First-principles data

We ran B3LYP-D4/C-PCM with no outer waters on the aqueous [Ga(C₅H₇NO₄)(H₂O)₃]⁺ ion (octahedral, singlet, ligand bound by 1 amine N and 2 carboxyl O; ligand, in any protonation state: L-glutamate) and found that its min. Ga–O bond length (ligand carboxyl O) is 1.930 Å, its longest bonded Ga–O(carboxy) distance is 1.962 Å, its Ga–N(amine) bond length is 2.046 Å, its shortest gallium–water bond length is 2.034 Å and its longest Ga–water bond distance is 2.066 Å.